{"formula": "rhombohedral Lu3AsSe3", "sg": "R3m", "xc": "r2SCAN meta-GGA", "formation energy from the elements [eV atom⁻¹]": -1.70}
{"formula": "InGa2N3", "sg": "P3m1", "xc": "DFT (PBE)", "remark": "doubtful: it includes the strain energy of another functional's geometry", "formation energy from the elements [eV atom⁻¹]": -0.17}
{"formula": "tetragonal MgSn3O4", "sg": "P4mm", "xc": "optB88-vdW", "formation energy from the elements [eV atom⁻¹]": -1.72}
{"formula": "orthorhombic TaSi2C3", "sg": "Imm2", "xc": "rSCAN", "remark": "doubtful: it includes the strain energy of another functional's geometry", "formation energy from the elements [eV atom⁻¹]": -0.01}
{"formula": "tetragonal Zn2Cd3S4Te", "sg": "I-4m2", "xc": "WC", "remark": "doubtful: it includes the strain energy of another functional's geometry", "formation energy from the elements [eV atom⁻¹]": -0.59}
{"formula": "rhombohedral LaSbRu2O6", "sg": "R3", "xc": "DFT (PBE)", "formation energy from the elements [eV atom⁻¹]": -1.53}
{"formula": "eta-W3Co3C", "xc": "DFT (PBE)", "formation energy from the elements [eV atom⁻¹]": -0.01}
{"formula": "rhombohedral Ca3MnVO6", "sg": "R-3c", "xc": "PBE+U", "formation energy from the elements [eV atom⁻¹]": -2.90}
{"formula": "monoclinic ZrMoN2", "sg": "C2/m", "xc": "PET-MAD-S 1.6 (machine-learned potential)", "formation energy from the elements [eV atom⁻¹]": -1.10}
{"formula": "Ba2HfNbO6", "sg": "P4/mmm", "xc": "DFT (PBE)", "remark": "doubtful: it includes the strain energy of another functional's geometry", "formation energy from the elements [eV atom⁻¹]": -3.07}
{"formula": "rhombohedral LaBiAl2O6", "sg": "R32", "xc": "r2SCAN meta-GGA", "formation energy from the elements [eV atom⁻¹]": -2.93}
{"formula": "hexagonal Li2WNi3O8", "sg": "P63mc", "xc": "PBE+U", "formation energy from the elements [eV atom⁻¹]": -1.70}
{"formula": "rhombohedral Cu3Al2S6", "sg": "R3", "xc": "SevenNet-l3i5 (machine-learned potential)", "formation energy from the elements [eV atom⁻¹]": -0.56}
{"formula": "orthorhombic GeVCSn", "sg": "Pmm2", "xc": "DFT (PBE)", "formation energy from the elements [eV atom⁻¹]": 0.53}
{"formula": "tetragonal MgLaYO4", "sg": "I4mm", "xc": "SCAN", "formation energy from the elements [eV atom⁻¹]": -3.52}
{"formula": "monoclinic PdMn3O7", "sg": "P21/m", "xc": "PBE+U", "formation energy from the elements [eV atom⁻¹]": -1.46}
{"formula": "orthorhombic In2AlP2As", "sg": "Imm2", "xc": "r2SCAN meta-GGA", "formation energy from the elements [eV atom⁻¹]": -0.48}
{"formula": "Sr2HfTiO6", "sg": "I4/m", "xc": "DFT (PBEsol)", "formation energy from the elements [eV atom⁻¹]": -3.33}
{"formula": "trigonal Pt3SSe5", "sg": "P3m1", "xc": "r2SCAN meta-GGA", "remark": "doubtful: it includes the strain energy of another functional's geometry", "formation energy from the elements [eV atom⁻¹]": -0.43}
{"formula": "cubic Cs2CuGaCl6", "sg": "Fm-3m", "xc": "SevenNet-0 (machine-learned potential)", "formation energy from the elements [eV atom⁻¹]": -1.38}
{"formula": "cubic AuAgGa2", "sg": "Fm-3m", "xc": "DFT (PBEsol)", "formation energy from the elements [eV atom⁻¹]": -0.06}
{"formula": "monoclinic Pt2AuAg", "sg": "P2/m", "xc": "revPBE", "formation energy from the elements [eV atom⁻¹]": -0.01}
{"formula": "rhombohedral In4C3", "sg": "R-3m", "xc": "AM05", "formation energy from the elements [eV atom⁻¹]": 1.01}
{"formula": "tetragonal VNbO4", "sg": "P-421m", "xc": "PW91", "remark": "doubtful: it includes the strain energy of another functional's geometry", "formation energy from the elements [eV atom⁻¹]": -2.61}